Computed values

* GaAs in F-43m, interstitial Li at the coherent twin boundary on (111), a rotation twin, charge +1: r2SCAN (VASP) (remark: not checked against measurements; uncertain by about 0.005 eV from the potential step across the fault) minimum segregation energy over sites in the planar fault, for the side of the polar fault on which the defect has the lower energy, negative if bound to the fault -0.014 eV
* hexagonal aluminum nitride in P63mc, no. 186, Y_Al at the (11-20) prismatic stacking fault, displacement vector 1/2[1-101], charge state 0: HSE06 on r2SCAN geometries (remark: not checked against measurements) segregation energy at the site closest to the fault plane (negative = bound) -0.500 eV
* cubic boron arsenide in F-43m, no. 216, P substituting for As at the (111) coherent twin boundary, rotation twin, q = 0: HSE06 on r2SCAN geometries (VASP) (remark: not checked against measurements) segregation energy at the site closest to the fault plane (negative = bound) 0.035 eV, segregation energy at the lowest-energy site near the fault (negative = bound) -0.001 eV
* cubic nickel monoaluminide in Pm-3m, no. 221, Pd_Ni at the (110) APB, 1/2[1-11] translation, with the structure then moved off ideal parallel to the fault plane: r²SCAN (remark: not checked against measurements) segregation energy at the site closest to the fault plane (negative = bound) -0.191 eV
* B substituting for one Mo atom at a depth of 3.1 Å in Si-terminated tetragonal MoSi2(112), B does not stay on-site when relaxed: BEEF-vdW on rescaled rev-vdW-DF2 geometries (remark: the same calculation in rev-vdW-DF2 missed its lab check on pure metals; a host atom moved far off its site; metastable, as the impurity lies lower away from the site; reference state: metastable, as the impurity lies lower away from the site) segregation energy E_seg with respect to the same type of site at a depth of 5.0 Å (negative if this site is favoured) -1.47 eV
* indium replacing one silicon atom in the topmost atomic plane of the cobalt/silicon-terminated (100) surface of CoSi: BEEF-vdW on rescaled rev-vdW-DF2 geometries (remark: the same calculation in rev-vdW-DF2 missed its lab check on pure metals) segregation energy E_seg with respect to the same type of site at a depth of 4.4 Å (negative if this site is favoured) -2.07 eV
* cubic ruthenium in Fm-3m, no. 225, Co substituting for Ru at the (111) coherent twin boundary: RPBE on r2SCAN geometries (remark: not checked against measurements; this method finds another magnetic state) segregation energy at the site closest to the fault plane (negative = bound) 0.017 eV, segregation energy at the lowest-energy site near the fault (negative = bound) -0.027 eV
* cubic titanium nitride in Fm-3m, no. 225, palladium on a titanium site at a coherent twin boundary on (111) passing through the cation plane: PBEsol on r2SCAN geometries (remark: not checked against measurements; the reference site may not be converged; a lower structure may be missing) segregation energy at the site closest to the fault plane (negative = bound) -0.319 eV
* SiC in P63mc, Se on Si's site at the single Shockley stacking fault (4,2) on (0001), 6H polytype, Zhdanov numbers counted towards the Si face, charge 0: r²SCAN (remark: not checked against measurements; a lower structure may be missing) segregation energy at the site closest to the fault plane (negative = bound) 0.116 eV, segregation energy at the lowest-energy site near the fault (negative = bound) -0.001 eV
* cubic rhodium in Fm-3m, no. 225, Co substituting for Rh at the (111) coherent twin boundary: r²SCAN (remark: not checked against measurements) segregation energy at the site closest to the fault plane (negative = bound) -0.054 eV, segregation energy at the lowest-energy site near the fault (negative = bound) -0.055 eV
* cubic iridium in Fm-3m, no. 225, Rh_Ir at the ISF on the (111) plane: r²SCAN (remark: not checked against measurements) segregation energy at the site closest to the fault plane (negative = bound) -0.052 eV
* cubic copper in Fm-3m, no. 225, Cu-site Rh at the energy barrier top for 1/6[11-2] shear on (111): PBEsol on r2SCAN geometries (remark: not checked against measurements) segregation energy at the site closest to the fault plane (negative = bound) -0.001 eV, segregation energy at the lowest-energy site near the fault (negative = bound) -0.007 eV
* hexagonal zinc oxide in P63mc, no. 186, Mg_Zn at the (11-20) prismatic stacking fault, displacement vector 1/2[1-101], charge state 0: HSE06 on r2SCAN geometries (remark: not checked against measurements) segregation energy at the site closest to the fault plane (negative = bound) 0.037 eV, segregation energy at the lowest-energy site near the fault (negative = bound) -0.015 eV
* hexagonal indium nitride in P63mc, no. 186, Ge substituting for In at the I2 intrinsic stacking fault on (0001), net charge +1 e: HSE06 on r2SCAN geometries (remark: not checked against measurements) dopant segregation energy at the site closest to the fault plane, taken from the side of the polar fault with the lower dopant energy, negative values meaning segregation is favored 0.130 eV, dopant segregation energy at the most favorable site near the fault, taken from the side of the polar fault with the lower dopant energy, negative values meaning segregation is favored -0.007 eV
* cubic gallium phosphide in F-43m, no. 216, Sn substituting for P at the (111) coherent twin boundary, rotation twin, q = -1: HSE06 on r2SCAN geometries (VASP) (remark: not checked against measurements; uncertain by about 0.005 eV from the potential step across the fault) dopant segregation energy at the site closest to the fault plane, taken from the side of the polar fault with the lower dopant energy, negative values meaning segregation is favored -0.026 eV
* cubic scandium trialuminide in Pm-3m, no. 221, Zr_Sc at the (111) APB, R = 1/2[1-10]: PBEsol on r2SCAN geometries (remark: not checked against measurements) segregation energy at the site closest to the fault plane (negative = bound) -0.071 eV